Q: What does HISS give for a C vacancy near the SiO2/4H-SiC interface on the polar faces (model 3) (depth 3.2 Å in 4H-SiC from interface 2, C-face (000-1) 4H-SiC/SiO2, 4-fold Si-coordinated site) (remark: one site in one model; includes a wider rearrangement of the stack; the carrier is trapped on other atoms nearby; involves a charge that breaks a bond of the interface's own; the same calculation in HSE06 missed its lab check)?
A: The effective correlation energy U (charge -1) is -0.46 eV.

Task: estimate the HSE06 result for oxygen interstitial close to the amorphous HfO2/amorphous Al2O3 interface (depth of 0.9 Å in amorphous Al2O3 from interface 2, 2 O neighbor(s) in charge state +2, 2 Al and 2 Hf neighbor(s) in charge state -2) (remark: one site in one model; includes a wider rearrangement of the stack; the defect moves or rebonds away from this site; not converged with the cell's size; its depth differs with its charge; this method missed its lab check).
Answer: effective correlation energy U (charge 0) 1.46 eV

Task: estimate the HISS result for near-interface C interstitial in Si4O5N2/Si(001) (0.7 Å into the Si from interface 2, bonded to 1 H + 3 Si at charge +2, bonded to 3 Si at charge -2) (remark: one site in one model; the defect moves or rebonds away from this site; the same calculation in HSE06 missed its lab check).
Answer: effective correlation energy U (charge +1) 0.06 eV

Task: estimate the HISS result for interstitial H near the interface of SiO2 on Si0.75Ge0.25(110) strained to Si (0.2-Å depth in Si0.75Ge0.25 relative to interface 1, 1 Si first neighbours at q = +1 versus 1 at q = -1) (remark: one site in one model; its rebonding leaves an atom further out short of a bond; its depth differs with its charge; the same calculation in HSE06 missed its lab check).
Answer: effective correlation energy U (charge 0) -0.64 eV

Q: What does HISS give for near-interface H interstitial in HfSiO4/Si(001) (depth 3.7 Å in Si at interface 1 (top (001) Si face against HfSiO4), bonded to 2 Si in charge state +1 and to 1 Si in charge state -1) (remark: one site in one model; its depth differs with its charge; the same calculation in HSE06 missed its lab check)?
A: The effective correlation energy U (charge 0) is -0.74 eV.

Q: What does HSE06 give for a Ga vacancy near the interface of Al2O3 on As-terminated In0.5Ga0.5As(001) (2.4 Å into the In0.5Ga0.5As from interface 2, the lower As-terminated (001) face of In0.5Ga0.5As against Al2O3, at a site bonded to 4 As) (remark: one site in one model; the defect moves or rebonds away from this site; not converged with the cell's size; this method missed its lab check)?
A: The effective correlation energy U (charge +2) is -1.34 eV, the effective correlation energy U (charge +1) is 1.85 eV, the effective correlation energy U (charge 0) is -0.59 eV, the effective correlation energy U (charge -1) is 0.96 eV and the effective correlation energy U (charge -2) is -0.74 eV.